First-principles data

With r2SCAN, we obtain for Lu2Pt2In (P4/mbm) (on the lattice of Y2Pt2In) (remark: doubtful) a density of states within about 0.2 eV of the Fermi energy of 0.520 states/eV per atom.
With LAK, we obtain for H4SnNI3 (R3) a heat of formation of -0.58 eV per atom.